{"formula": "platinum", "sg": "Fm-3m, no. 225", "case": "one hydrogen atom captured by a single vacancy, exposed to H2 gas at 1 bar, equilibrium vacancy population, compound formation suppressed", "xc": "r2SCAN+rVV10 on rescaled r2SCAN geometries", "remark": "not checked against measurements; run without spin, though r2SCAN would give the crystal moments", "log10 of the solubility in H atoms per host atom (100 °C)": -11.6, "log10 of the solubility in H atoms per host atom (400 °C)": -7.6, "log10 of the solubility in H atoms per host atom (800 °C)": -5.6}
{"formula": "metallic rhodium", "sg": "Fm-3m, no. 225", "case": "one hydrogen atom captured by a single vacancy, exposed to H2 gas at 1 bar, equilibrium vacancy population, compound formation suppressed", "xc": "RPBE on rescaled r2SCAN geometries", "remark": "not checked against measurements", "log10 of the solubility in H atoms per host atom (100 °C)": -24.8, "log10 of the solubility in H atoms per host atom (400 °C)": -14.9, "log10 of the solubility in H atoms per host atom (800 °C)": -10.2}
{"formula": "RhAl", "sg": "Pm-3m", "case": "interstitial H, under 1 bar of H2, if no compound forms", "xc": "r2SCAN+rVV10 on rescaled r2SCAN geometries", "remark": "not checked against measurements", "log10 of the solubility in H atoms per host atom (100 °C)": -21.8, "log10 of the solubility in H atoms per host atom (400 °C)": -13.3, "log10 of the solubility in H atoms per host atom (800 °C)": -9.4}
{"formula": "Ti", "sg": "P63/mmc", "case": "interstitial H, under 1 bar of H2, if no compound forms", "xc": "PBEsol on rescaled r2SCAN geometries", "remark": "beyond the dilute limit, so only a formal value", "log10 of the solubility in H atoms per host atom (100 °C)": 4.6, "log10 of the solubility in H atoms per host atom (400 °C)": 1.0, "log10 of the solubility in H atoms per host atom (800 °C)": -0.6}